At the DFT-PBEsol level, a single Co adatom on Mo(110) with Pd in a quarter of its top layer (remark: the same calculation in r2SCAN+rVV10 missed its lab check on metal adatoms; functionals disagree on its spin; the added element's arrangement is assumed) shows a ΔE_ads from the free atom (negative = exothermic) of -5.121 eV. At the LAK on r²SCAN geometries level, an O atom (bonded to 3 Ga; 3.89 Å from the defect) at interstitial H (charge -1; as a hydroxyl; nearest metals Ga at 2.4 Å, Ga at 2.5 Å, Ga at 2.7 Å, Ga at 3.3 Å and Ga at 3.3 Å) in amorphous Ga2O3 (remark: such values missed their lab check; a learned potential made the glass; metals trap two of the electrons; includes a lasting rearrangement of the glass) shows a ¹⁷O quadrupolar coupling constant C_Q of 6.16 MHz. According to HSE06-D3//r²SCAN+rVV10, Sn(NMe2)4 adsorbed on Ge(100)-(2×1), with one H on each dimer atom (coverage 0.78 per nm², reacted: SnC8H25N4 (with H from the surface, on Ge)) (remark: not checked against measurements; other products may be lower) has a reactive adsorption energy from the gas (negative if exothermic) of -1.74 eV. According to r²SCAN+rVV10, a shorted capacitor of wurtzite Al0.75Y0.25N (0001) between Hf(0001) electrodes (8 cation planes thick, ordered alloy with zigzag chains of the rarer cation, hcp Hf strained to fit the film, single domain) (remark: not checked against measurements; the electrode is strained by up to 5.0%; an interface reacted) has an out-of-plane electric field Ez inside the film (negative if antiparallel to P) of 3.0 MV/cm.